Calculated properties

r2SCAN+U gives LiFeO2 [Pna21] an energy of formation of -1.94 eV per atom. As measured, LiFeO2 (cubic, Fm-3m) has a formation enthalpy of -769 kJ/mol (298 K).
DFT-HSE06 gives GaLiGe2Si5As2 [P3m1] a computed band gap of 0.11 eV.
DFT-r2SCAN predicts that AuNaGe2Cl6 [Pa-3] has a net moment of 0.00 μB per atom.
DFT-PBEsol predicts that Zr6AlNaN8 [P3m1] has an energy of formation of -1.66 eV per atom.
DFT-r2SCAN gives ZrAlAs [P4/nmm] a volume of 18.9 Å³ per atom.
DFT-PBEsol predicts that Be12SiB6 [Pmm2] has a net moment of 0.00 μB per atom.
DFT-r2SCAN gives CuZrHf (101) [I4mm] a surface energy of 2.13 J/m².
DFT-r2SCAN predicts that Ga2Cd3Si2As2P2S4 [P2] (gap: HSE06, wavelength: 532, thickness: 500) has a computed Kane energy of the transition across the least direct gap of 1.68 eV.
HSEsol gives AlIn2Sb3 [I-4m2] a volume of 32.1 Å³ per atom.
DFT-r2SCAN predicts that Ta2O3N [Pn-3m] has a volume of 10.2 Å³ per atom.
Boltzmann equation in r2SCAN+U, with Na's mass set to 39.1 predicts that CuNaO [I4/mmm] (temperature: 300, mass of: Na, mass: 39.1) has a mean lattice thermal conductivity at 300 K by the Boltzmann equation in r2SCAN+U, with one element's mass changed of 4.54 W/(m K), a lattice thermal conductivity in its best direction at 300 K by the Boltzmann equation in r2SCAN+U, with one element's mass changed of 4.67 W/(m K), a lattice thermal conductivity in its worst direction at 300 K by the Boltzmann equation in r2SCAN+U, with one element's mass changed of 4.27 W/(m K), a ratio of the best direction's lattice thermal conductivity to the worst's at 300 K by the Boltzmann equation in r2SCAN+U, with one element's mass changed of 1.09, a mean lattice thermal conductivity with one isotope of each element at 300 K by the Boltzmann equation in r2SCAN+U, with one element's mass changed of 4.58 W/(m K) and a mean width of the phonons, as a share of their frequency, at 300 K by the Boltzmann equation in r2SCAN+U, with one element's mass changed of 1.90 %.
DFT-r2SCAN predicts that the (0001) surface of NaBC [P63/mmc] has a work function of 2.98 eV.
DFT-r2SCAN predicts that Ag4SbPS6 [Cm] has a computed band gap of 1.65 eV.
DFT-r2SCAN gives BeZn2Te3 (010) [Cc] a surface energy of 0.35 J/m².
r2SCAN+U predicts that V2W2O11 [P21/c] has a volume of 14.1 Å³ per atom.
DFT-r2SCAN gives BeZn3S4 [P6_3mc] a volume of 18.2 Å³ per atom.
HSEsol gives ordered Zr0.25Ti0.75O2 [P2/c] an energy of formation of -3.39 eV per atom.
Boltzmann equation in r2SCAN predicts that YAl(BO3)2 [R-3] (temperature: 300, grain: 20) has a mean lattice thermal conductivity at 300 K by the Boltzmann equation in r2SCAN of 11.63 W/(m K), a lattice thermal conductivity in its worst direction at 300 K by the Boltzmann equation in r2SCAN of 9.82 W/(m K), a ratio of the best direction's lattice thermal conductivity to the worst's at 300 K by the Boltzmann equation in r2SCAN of 1.28, a mean width of the phonons, as a share of their frequency, at 300 K by the Boltzmann equation in r2SCAN of 1.33 %, a share of the lattice thermal conductivity that is tunnelling between modes at 300 K by the Boltzmann equation in r2SCAN of 3.21 % and a mean lattice thermal conductivity in r2SCAN at 300 K in grains of 20 nm of 4.8 W/(m K).
a learned potential predicts that Mg2HfZr3N6 [C2/m] (pair: Mg Zr) has a cost of the cheapest exchange of two atoms by a learned potential, in cells that it relaxed and DFT didn't of -0.51 eV and a height of the lowest other order in the smallest cells, or in any if it lies clearly below the crystal, by a learned potential, in cells that it relaxed and DFT didn't of -27 meV per atom.
DFT-r2SCAN gives AlCuGeSiAs4 [I-4] an electronic permittivity by r2SCAN of 13.54.
DFT-HSE06 gives SnIn3MgP5 [Cm] a computed band gap of 1.24 eV.
r2SCAN+rVV10 gives VNbLi2S4 [Pmma] a density of 3.90 g/cm³, an energy above competing phases of 24 meV/atom and a cohesive energy of 4.84 eV/atom.
r2SCANh gives W4Sr3BaO4N8 [P1] a volume of 13.4 Å³ per atom.
r2SCAN+U predicts that NaVO2 [R-3m] (temperature: 300) (remark: without scattering by spins) has a lattice thermal conductivity in its best direction at 300 K by the Boltzmann equation in r2SCAN+U of 14.31 W/(m K), a mean lattice thermal conductivity with one isotope of each element at 300 K by the Boltzmann equation in r2SCAN+U of 11.94 W/(m K), a lattice thermal conductivity along a at 300 K by the Boltzmann equation in r2SCAN+U of 14.30 W/(m K), a lattice thermal conductivity along b at 300 K by the Boltzmann equation in r2SCAN+U of 13.88 W/(m K) and a lattice thermal conductivity along c at 300 K by the Boltzmann equation in r2SCAN+U of 8.37 W/(m K).